First-principles data

cubic Mo (Im-3m), freestanding 1.1 nm (100) film, 7 atomic layers, with 10.1 F atoms/nm² adsorbed in an ordered layer on the top face / PBEsol on rescaled r2SCAN geometries (remark: not checked against measurements) / adsorption energy per F atom relative to ½ F2 (negative = bound, no ZPE) -4.33 eV
HfSiO4 (I41/amd), Al on Si's site, charge 0, spin 1/2, about Cs symmetry, nucleus: O with 1 Si at 1.63 Å and 2 Hf at 2.11 to 2.30 Å, 2.79 Å from the atom with the most spin, mean of 2 alike / DD-PBE0 on HSE06 geometries (remark: a lower, rearranged state exists) / isotropic part of the ¹⁷O hyperfine tensor -4.75 MHz / A_dip(¹⁷O) (A∥ = A_iso + 2A_dip) -5.05 MHz / eQV_zz/h at the ¹⁷O nucleus 2.94 MHz / site spin magnetisation (Voronoi-cell integration) 0.026 electrons
an adlayer of CH on Si-terminated tetragonal MoSi2(112), 1.24 nm² cell / rev-vdW-DF2 / work function at an adsorbate density of 0.8 nm⁻² 4.45 eV / mean Bader charge per adsorbate at 0.8 per nm² -1.67 e / work function at an adsorbate density of 3.2 nm⁻² 4.19 eV / mean Bader charge per adsorbate at 3.2 per nm² -1.69 e / work function at an adsorbate density of 9.7 nm⁻² 3.45 eV / mean Bader charge per adsorbate at 9.7 per nm² -1.79 e
cubic Ta (Im-3m), unsupported nanowire of diameter 0.65 nm with its axis along [100], made, 6 atoms per repeat, 300 K, current along the wire / RPBE on rescaled r2SCAN geometries (remark: not checked against measurements) / ballistic Landauer conductance at μ − E_F = -0.2 eV 6.06 G₀ / ballistic Landauer conductance at μ − E_F = -0.1 eV 7.14 G₀ / ballistic Landauer conductance at μ − E_F = +0.1 eV 7.73 G₀ / ballistic Landauer conductance at μ − E_F = +0.2 eV 8.45 G₀
orthorhombic GeAsSe (Pnna), Ni interstitial (Ni_i) / DD-RSH-CAM (remark: a lower state may be missing; less sure for a partly filled d or f shell; this method missed its lab check) / transition level ε(2+/+) measured from the VBM 1.27 eV / transition level ε(2+/+) measured down from the CBM 1.21 eV
Ru(0001) (clean surface), reaction Ta(NMe2)5 → C10H29N5Ta* + H* (by C-H scission; Ta(NMe2)5 = pentakis(dimethylamido)tantalum) at a full inhibitor layer of aniline (bound by aniline → C6H6N* + ½ H2; 1.9 per nm²), 1.57 nm² cell / r2SCAN+rVV10 / reacting C-H distance at the transition state 1.73 Å / reacting H-Ru distance at the transition state 2.02 Å / reacting C-Ru distance at the transition state 3.08 Å
Ti atom adsorbed on the surface of a freestanding 1T-SnSe2 monolayer / dielectric-dependent range-separated hybrid r2SCAN / stable defect charge q (E_F = midgap) 1 e / highest thermodynamically stable charge state 2 e / q_min (stable charge states) 0.00 e
amorphous SiO2 with 1.4 free OH per nm², etch step (*O)3Si(OH) + HF(g) → (*O)2SiF(OH) + *OH (HF breaking the Si-O back bond), at the Si that starts bonded to O at 1.62, O at 1.64, O at 1.64 and O at 1.66 Å, whose 1.64 Å bond breaks, 1.45 nm² cell / rev-vdW-DF2//r2SCAN+rVV10 (remark: not checked against measurements; one patch of a glass that a learned potential made; one site of one small amorphous model; the surface is metastable, as it has a lower form) / E_rxn (product minus isolated reactants) -0.04 eV / reaction energy ΔE at the best site identified (product minus isolated reactants) -1.98 eV
Ga2O3 with an amorphous structure, O atom (neighbours Ga at 1.87 Å (which has 4 O), Ga at 1.87 Å (4 O), Ga at 1.88 Å (3 O); 2.98 Å from the defect) at an O vacancy (charge +1; the missing O was bonded to 3 Ga; nearest metals Ga at 1.9 Å, Ga at 2.2 Å, Ga at 2.3 Å, Ga at 3.3 Å and Ga at 3.4 Å) / HSE06 on r2SCAN geometries (remark: a learned potential made the glass; this form is never the stable one in HSE06) / s-like net spin within the atom's PAW radius 0.009 electrons / on-site p spin magnetisation within the PAW radius 0.053 electrons
antiparallel bilayer van der Waals heterostructure of PtSe2 on ZrS2 switching from the AbC AcB to the AbC BaC state by sliding, sites lettered from the bottom, anions in capitals, strained to a common lattice / DFT-LDA (remark: not checked against measurements) / lattice constant 3.643 Å / Δ(V_vac,top − V_vac,bottom) -139.4 mV / 2D switchable OOP polarization (half the absolute change in dipole moment per area) 0.617 pC/m / sliding barrier (out of AbC AcB stacking) 27.30 meV per unit cell / sliding barrier per area (out of AbC AcB stacking) 2.375 meV/Å² / sliding barrier (out of AbC BaC stacking) 4.51 meV per unit cell
amorphous In-Ga oxide (In:Ga = 3:1), nearest metal to an H on metal at an O vacancy holding one H (charge -1; with two electrons trapped on metals) / LAK ΔSCF on r2SCAN geometries (remark: not checked against measurements; a learned potential made the glass; without the cell's charged background, about 0.2 eV higher per unit of positive charge; most sites may ionize in a larger cell; some sites include a lasting rearrangement of the glass; most sites are probably less stable than at charge +1) / Ga 2p ⟨ΔE_b⟩ over 5 Ga sites (zero at the mean Ga binding energy of the film without defects) -0.02 eV / Ga 2p XPS binding-energy shift from the element's average in the defect-free film (lowest of 5 sites occupied by Ga) -0.23 eV / highest Ga 2p core-level shift among 5 Ga sites, relative to the mean Ga 2p binding energy of the defect-free film 0.23 eV
amorphous Zn2SiO4, reaction Si-O + HF → Si-F + H-O of one molecule with one Si-O bond, at one 1.65 Å bond picked for a low product, with the attacked Si bonded to 4 O, and the leaving O to 1 Si and 2 Zn at angles of 119° and 123° to the bond / r2SCAN+rVV10 (remark: this method missed its lab check on reaction energies; a learned potential made the glass; other bonds change too; the search is unsure in glasses with a metal; the molecule splits at another bond first) / Δ_rG at 25 °C and gas partial pressures of 1 bar each -0.62 eV / Δ_rG at 400 °C and gas partial pressures of 1 bar each -0.06 eV / Δ_rG at 900 °C and gas partial pressures of 1 bar each 0.65 eV
4H-SiC (P63mc) with P on 6.25% of the C sites (3.0×10²¹ cm⁻³), periodic array of neutral dopants, site beside 4 Si (hexagonal), at the undoped r2SCAN lattice, site symmetry 3m, no spin-orbit coupling / HSE06 on r2SCAN geometries (remark: not checked against measurements; another form is close in energy, and other methods may prefer it; its carriers are neither clearly free nor bound) / calculated center of gravity of the in-gap impurity band relative to the valence-band maximum 2.44 eV / calculated low-energy edge of the impurity band in the forbidden gap, measured from the VB top 1.29 eV / calculated upper edge of the in-gap impurity band relative to the VBM 3.12 eV / filling fraction of the dopant-induced band in the gap 50 % / projection of the in-gap impurity band onto the P atom 9 % / projection of the in-gap impurity band onto the atoms adjacent to P 33 %
the reaction SiCH3* + H* → CH4* + Si* on Si-terminated TaSi2(10-12) / RPBE//rev-vdW-DF2 (remark: not checked against measurements) / ΔE of reaction with adsorbates at infinite separation 0.17 eV
Ta_Rh in RhAl(110) (Al/Rh-terminated, site depth 0.2 Å) / BEEF-vdW on rescaled rev-vdW-DF2 geometries (remark: the same calculation in rev-vdW-DF2 missed its lab check on pure metals) / ΔE_sub (Ta from Ta(s), Rh to Rh(s)) 2.99 eV / energy change on moving the impurity to this site from an equivalent site 4.3 Å below the surface -0.48 eV
bcc Mo(110) / Y-terminated CrB-type YSi(010) junction, listed from the bottom up, matched at 14:6 surface cells, strained by up to 1.2%, each crystal's close-packed rows turned from the last one's by 6° / r2SCAN + Landauer transport (remark: this method missed its lab check on sharp joins of pure metals; an idealized interface) / specific resistance 3.76 fΩ m² / ⟨R⟩ for electrons impinging from the bottom Mo lead 85.5 % / mean R for electrons entering the interface from the upper YSi 40.5 % / area-normalised Landauer conductance, G/A 0.1673 ×10¹⁵ S/m²
hexagonal Pd2Si (P-62m), missing Si atom (VSi), site of multiplicity 2 and symmetry -6.. / RPBE + dilute-defect thermodynamics with r2SCAN vibrations (remark: the same calculation in r2SCAN missed its lab check on diffusion in compounds; the vibrations may not be converged with the k-points; the crystal distorts easily, so it may depend on the cell; may be far off, as the crystal is nearly unstable) / log10 c_eq (per lattice site) at 400 °C, stoichiometric composition -8.9 / log10 c_eq (per lattice site) at 400 °C, Pd-rich by 0.2 at.% -3.7 / log10 c_eq (per lattice site) at 400 °C, Si-rich by 0.2 at.% -15.0
one N atom filling a monovacancy 5.4 Å beneath the Cu(100) surface, N relaxes off the site / BEEF-vdW on rescaled rev-vdW-DF2 geometries (remark: the same calculation in rev-vdW-DF2 missed its lab check on pure metals) / ΔE_sub (N from NH3(g) − 3/2 H2(g), Cu to Cu(s)) 3.57 eV
*BH3 → *BH2 + *H over Ir(111) / r2SCAN+rVV10//rev-vdW-DF2 (remark: not checked against measurements) / ΔE of reaction with adsorbates at infinite separation -0.03 eV
(2×1)-reconstructed Si(100) surface with each dimer atom capped by a single H, etch step H(g) → H (on the site's neighbour Si), with none of the surface's bonds parted (the first reaction of H• near the Si-Si back bond of (*O)(*Si)(*SiH)SiH; O inserted in one of its back bonds), 1.18 nm² cell / HSE06-D3(BJ)//r2SCAN+rVV10 with a ωB97M-V cluster correction (remark: not checked against measurements) / E_rxn (product minus isolated reactants) -0.70 eV
amorphous 3:1:1 indium-gallium-zinc oxide, In atom (bonded to 7 O at 2.06 to 2.44 Å), defect-free, quenched sample 1 / HSE06 on r2SCAN geometries (remark: such values missed their lab check, which had only other elements; a learned potential made the glass) / ¹¹⁵In C_Q -360 MHz
W(110) with adsorbed ZnF2 / detailed balance with unit sticking on rev-vdW-DF2 (remark: this method missed its lab check on binding energies; an adsorbate has partly split; some starts fell apart, so it may be short-lived) / log10(k_d/s⁻¹) for desorption at 200 °C -13.0 / log10(k_d/s⁻¹) for desorption at 300 °C -8.1 / log10(k_d/s⁻¹) for desorption at 400 °C -4.8
InGaZnO4 with an amorphous structure, In atom (neighbours O at 2.09, 2.09, 2.15, 2.17 and 2.23 Å; nearest metal Ga at 3.20 Å; 2.42 Å from the defect) at interstitial H (charge +1; as a hydroxyl; nearest metals In at 2.4 Å, In at 2.6 Å, Ga at 2.9 Å, In at 3.0 Å and Ga at 3.1 Å) / HSE06 on r2SCAN geometries (remark: such values missed their lab check, which had only other elements; a learned potential made the glass; the sign means little, as η is near 1) / ¹¹⁵In C_Q -247 MHz / electric field gradient asymmetry parameter 0.90
bare Pt(111), C atom (in C10H9Ru; bonded to 2 C and Ru, and to Pt of the surface) of the adsorbed product of the step RuCp2 → C10H9Ru* + H* (RuCp2 dissociates at a C-H bond of a ring), coverage 0.94 per nm² / r2SCAN+rVV10 (remark: the program warned about the relaxation's electronic state; the product may have lower forms) / bonded C–C distance 1.44 Å / internuclear distance of the carbon-ruthenium bond 2.32 Å / r(C_ads–Pt_surf) 1.95 Å / height relative to the topmost heavy atom of the surface before adsorption 2.1 Å
first intermediate in the aqueous cleavage of the Si-O bond of SiF3-OB(OH)2 (a cluster model of borosilicate glass) by HF with H3O⁺, 3 further explicit waters, etchant at 1 mol/L, its parts already together, associative path; at this point: adduct / ωB97M-V/SMD//B3LYP-D4 / Wiberg bond order between the central Si and the leaving O 0.65 / partial charge on the central Si from IAO population analysis 2.07 e / partial charge on the leaving oxygen from intrinsic atomic orbital analysis -0.86 e
wurtzite-type GaN with calcium substituted on 4.17% and niobium on 2.08% of the cation sites, stress-free, one quasi-random Ga45Ca2NbN48 cell / DFT-LDA (remark: the same calculation in r2SCAN+rVV10 missed its lab check) / ion-clamped dielectric constant perpendicular to c 5.86 / ε∞ (E ∥ c) 6.06
AlN(10-10), with one F on each top Al and one H on each top N, etch step *AlF + *N + HF(g) + H2O(g) → *AlF-F + *N-H + H2O(g) (HF splitting its H-F bond over AlF and N, with H2O as the proton's relay), 0.93 nm² cell / RPBE//r2SCAN+rVV10 (remark: not checked against measurements) / E_coads (both molecules before reaction, negative when bound) -0.52 eV / reaction energy from separated reactants to separated products 2.15 eV / reaction energy from separated reactants to separated products at the most favorable site found 0.70 eV / ΔE (separated reactants → adsorbed products) 2.02 eV
monoclinic ZrO2, Zr-site Si (SiZr), charge +1, spin 1/2, about C1 symmetry, nucleus: Zr with 7 O at 2.03 to 2.29 Å, 2.12 Å from the atom with the most spin / HSE06 hybrid DFT (remark: the isotropic part is numerically unsure by about 3 MHz; the isotropic part lacks core polarization) / smallest-magnitude principal value of the ⁹¹Zr hyperfine tensor 9.40 MHz / ⁹¹Zr hyperfine interaction tensor eigenvalue of second-largest magnitude 10.5 MHz / ⁹¹Zr hyperfine interaction tensor eigenvalue of greatest magnitude 11.9 MHz
electron-impact polar dissociation of TiI gas to I⁻ + Ti⁺ / B2GP-PLYP-D3(BJ)//ωB97X-D3(BJ) (remark: not checked against measurements) / thermochemical threshold at 0 K 6.83 eV
the reaction Ti(N(CH3)2)2(NH3)* → Ti(N(CH3)2)(NH3)* + N(CH3)2* on N/Ti-terminated TiN(100) / RPBE//rev-vdW-DF2 (remark: this method puts whole depositions too far uphill) / ΔE of reaction with adsorbates at infinite separation 1.06 eV
amorphous SiOCN with 11% H (modelled as Si40O40N18C10H14), one HCl molecule, at one cell's lowest site, centred 2.7 Å from the nearest atom of the undisturbed glass, closest contact H to O 1.74 Å / r2SCAN+rVV10 (remark: not checked against measurements; the glass is a bond-switching model; for the intact gas, which may also react with the glass) / energy of solution from the gas phase (negative if energetically favourable) -0.59 eV / E_sol(with ZPE) − E_sol(without ZPE) 0.05 eV
cubic CdTe (F-43m), Shockley partial with its Burgers vector at 90° to the dislocation line, Burgers vector 1/6⟨112⟩, line along ⟨110⟩, glide plane (111), core structure: glide set, unreconstructed, dipole array with cores 22 Å apart / r2SCAN meta-GGA (remark: not checked against measurements; the cell has little or no gap, so it may not be converged) / d_min(Cd-Te) at the Cd core 2.72 Å / longest Cd–Te bond length in the Cd dislocation core 2.98 Å